Computed values

Calculations on an ordered monolayer of the alkyne C6H10 (R-C≡CH → RCC* + ½ H2, R = butyl) on bare Cu(100) (5.26 molecules per nm², 2 per cell) with rev-vdW-DF2 (remark: this kind of calculation missed its lab check; such changes were mostly too negative) yield a work function difference (coated minus uncoated) of -1.96 eV.